Simulation summary

formula & symmetry & case & method & remark & result & measured \\
\hline
LaLuCu2Ni2 & P-3m1 & on the lattice of LaScCu2Ni2 & OFR2 & - & DOS near E$_F$ (about ±0.2 eV) 0.603 states/eV per atom & - \\
SrFe$_2$Se$_6$ & P-31m & - & mTASK & - & DOS near E$_F$ (about ±0.2 eV) 0.351 states/eV per atom; spin polarisation near the Fermi level -43.19 %; highest spin moment of any atom 2.856 Bohr magnetons & - \\
W$_3$Al & P4/mmm & keeping the Nb$_3$Al lattice & PBEsol & - & DOS near E$_F$ (about ±0.2 eV) 0.876 states/eV per atom; ⟨v$_F$⟩ 3.346 10⁵ m/s & - \\
D019 Fe$_3$Ga & - & FM configuration & PBEsol+SOC & - & DOS near E$_F$ (about ±0.2 eV) 0.741 states/eV per atom; highest spin moment of any atom 2.148 Bohr magnetons; magnitude of the largest atomic orbital magnetic moment 0.051 Bohr magnetons & Fe3Ga (Fm-3m): ordered moment = 1.5 μB (for Fe, 298 K, site A) \\
CsCl-type RhIn & Pm-3m & +1% biaxial strain in the (110) plane & HSE06 & - & DOS near E$_F$ (about ±0.2 eV) 0.326 states/eV per atom; ⟨v$_F$⟩ 7.286 10⁵ m/s & - \\
La$_2$Pd$_2$Sn & P4/mbm & - & BLYP & - & DOS near E$_F$ (about ±0.2 eV) 0.596 states/eV per atom & - \\
Ag$_2$CuAl$_4$ & R3m & (0001) plane strained biaxially by -2% & PBEsol & doubtful & DOS near E$_F$ (about ±0.2 eV) 0.285 states/eV per atom & - \\
ZrTiTe$_4$ & P2/m & - & HSEsol & doubtful: the average over energy may be far from the value at the Fermi level itself, and can even change the other way & DOS near E$_F$ (about ±0.2 eV) 0.211 states/eV per atom & - \\
ZrNi$_2$Si$_2$ & I4/mmm & - & LDA & - & DOS near E$_F$ (about ±0.2 eV) 0.575 states/eV per atom & - \\
CoGe & P6$_3$/mmc & P63/mmc starting geometry & r²SCAN+rVV10 & - & DOS near E$_F$ (about ±0.2 eV) 0.529 states/eV per atom; ⟨v$_F$⟩ 5.197 10⁵ m/s; energy relative to the C2/m phase 59.10 meV/atom & - \\
CaMg6Pr & P-6m2 & - & HISS & - & DOS near E$_F$ (about ±0.2 eV) 0.512 states/eV per atom; spin polarisation near the Fermi level 3.59 %; highest spin moment of any atom 2.252 Bohr magnetons & - \\
CrMn2Pd & Fm-3m & - & LDA (VWN) & doubtful & DOS near E$_F$ (about ±0.2 eV) 1.263 states/eV per atom; ⟨v$_F$⟩ 2.286 10⁵ m/s; spin polarisation near the Fermi level -15.38 %; highest spin moment of any atom 2.968 Bohr magnetons & - \\
1T-PdSe2 & P-3m1 & -1% uniaxial strain along [1-100] & PBEsol & - & DOS near E$_F$ (about ±0.2 eV) 0.410 states/eV per atom; ⟨v$_F$⟩ 5.739 10⁵ m/s; total energy per atom referenced to zero strain 0.508 meV/atom; uniaxial tensile stress (negative in compression) -0.893 GPa & - \\
BaCuGa2 & Cmcm & - & r2SCAN & - & DOS near E$_F$ (about ±0.2 eV) 0.413 states/eV per atom; G$_{VRH}$ 27.13 GPa; aggregate Young's modulus Y (VRH) 69.38 GPa; Hill-averaged Poisson ratio 0.279; longitudinal wave velocity of the polycrystalline aggregate 3.781 km/s; polycrystalline transverse sound velocity 2.094 km/s & - \\
PdInSb$_4$ & P4/mmm & - & r2SCAN & - & DOS near E$_F$ (about ±0.2 eV) 0.442 states/eV per atom & - \\
1T-TaS$_2$ & - & [11-20] axis strained uniaxially by -2% & rev-vdW-DF2 & - & DOS near E$_F$ (about ±0.2 eV) 0.468 states/eV per atom; ⟨v$_F$⟩ 5.576 10⁵ m/s; total energy per atom referenced to zero strain 4.140 meV/atom; uniaxial tensile stress (negative in compression) -3.487 GPa & - \\
Nb$_5$Pb & Cmmm & - & r²SCAN+SOC & - & DOS near E$_F$ (about ±0.2 eV) 0.782 states/eV per atom & - \\
Nb$_4$Ni$_3$ & P6/mmm & keeping the Nb$_4$Au$_3$ lattice & SOGGA & - & DOS near E$_F$ (about ±0.2 eV) 1.275 states/eV per atom & - \\
Al3NbW2Ag2 & Pmm2 & at 3 GPa & HSE06 & - & DOS near E$_F$ (about ±0.2 eV) 0.320 states/eV per atom & - \\
MoRuCoAl & Pmmm & - & LDA & - & DOS near E$_F$ (about ±0.2 eV) 0.825 states/eV per atom; ⟨v$_F$⟩ 3.286 10⁵ m/s; spin polarisation near the Fermi level 21.41 %; G$_{VRH}$ 77.39 GPa; aggregate Young's modulus Y (VRH) 210.6 GPa; highest spin moment of any atom 1.036 Bohr magnetons & - \\
InBi3Se2Te4 & Imm2 & - & LDA & - & DOS near E$_F$ (about ±0.2 eV) 0.537 states/eV per atom & - \\
BaCa$_2$Sn & Cmcm & - & HSE06 & - & DOS near E$_F$ (about ±0.2 eV) 0.214 states/eV per atom; G$_{VRH}$ 15.02 GPa; aggregate Young's modulus Y (VRH) 37.09 GPa; Hill-averaged Poisson ratio 0.234; longitudinal wave velocity of the polycrystalline aggregate 3.552 km/s; polycrystalline transverse sound velocity 2.092 km/s & - \\
YOs$_2$GeP & I4mm & - & r2SCAN & - & DOS near E$_F$ (about ±0.2 eV) 0.344 states/eV per atom & - \\
Y3AuZn2Al3 & P-62m & on the lattice of Y3NiZn2Al3 & r2SCAN & - & DOS near E$_F$ (about ±0.2 eV) 0.402 states/eV per atom & - \\
Hf4ScGaN2 & P-6m2 & -1% uniaxial strain along [1-100] & PBEsol & - & DOS near E$_F$ (about ±0.2 eV) 0.598 states/eV per atom; total energy per atom referenced to zero strain 1.346 meV/atom; uniaxial tensile stress (negative in compression) -2.458 GPa & - \\
AgCuAl & Imma & keeping the PtCuAl lattice & LDA & - & DOS near E$_F$ (about ±0.2 eV) 0.199 states/eV per atom & - \\
Pd$_2$In & C2/m & - & r2SCAN & - & DOS near E$_F$ (about ±0.2 eV) 0.279 states/eV per atom; G$_{VRH}$ 49.69 GPa; aggregate Young's modulus Y (VRH) 134.0 GPa; Hill-averaged Poisson ratio 0.348; longitudinal wave velocity of the polycrystalline aggregate 4.402 km/s; polycrystalline transverse sound velocity 2.126 km/s & - \\
Ni$_5$GaP & P4/mmm & (100) plane strained biaxially by +1% & v2-sregTM & - & DOS near E$_F$ (about ±0.2 eV) 0.186 states/eV per atom & - \\
Y$_2$Pd$_5$Si$_2$ & P4/mmm & - & vdW-DF-cx & - & DOS near E$_F$ (about ±0.2 eV) 0.322 states/eV per atom & - \\
A15 Nb$_3$Au & - & - & optB88-vdW & - & DOS near E$_F$ (about ±0.2 eV) 1.483 states/eV per atom; G$_{VRH}$ 62.73 GPa; aggregate Young's modulus Y (VRH) 169.7 GPa; second-order elastic constant C$_{11}$ 354.2 GPa; second-order elastic constant C$_{12}$ 110.0 GPa; second-order elastic constant C$_{44}$ 38.80 GPa & - \\
TiCo$_2$RuSi$_5$ & P3m1 & - & r2SCAN & - & DOS near E$_F$ (about ±0.2 eV) 0.419 states/eV per atom & - \\
Au$_4$CuZnGa$_2$ & P4/mmm & - & PBEsol & - & DOS near E$_F$ (about ±0.2 eV) 0.294 states/eV per atom & - \\